First-principles data

At the PET-OMat-S (machine-learned potential) level, a (110)-oriented surface of Nb5Ru (P4/mmm) (t_film = 9.1 Å) shows a surface formation energy of 2.16 J/m^2.
According to HSE, a (110)-oriented surface of LaYAgCu (P4mm) (t_film = 5.0 Å) (remark: doubtful: it includes the strain energy of another functional's geometry) has a surface formation energy of 0.91 J/m^2.
At the GGA-PBEsol level, V2Co2Au (P4/mbm) shows a DOS near EF (about ±0.4 eV) of 0.977 states/eV per atom.
At the rVV10 level, GeC (germanium carbide) (P2/m) shows a unit-cell edge length a of 5.900 Å, a b-axis length of 3.343 Å, a unit-cell edge length c of 6.873 Å, a ρ_calc of 4.496 g/cm³, a ⟨dNN⟩ of 1.678 Å and a β (conventional cell) of 112.7 deg.